Computed values

## Ni3V2O8 (Cmce, orthorhombic)
PET-OMat, Reuss's bound at 300 K, on a structure that the potential relaxed and DFT didn't results
bulk modulus: 119 GPa
lab value: bulk modulus = 139 GPa (kagome staircase, orthorhombic, 298 K, third-order Birch-Murnaghan fit, hydrostatic data up to 7.6 GPa, synchrotron powder XRD)